Simulation summary

We ran GGA-PBEsol on NbO4W in Cmmm ([010] axis strained uniaxially by +0.8%) and found that its theoretical energy band gap is 0.0 eV.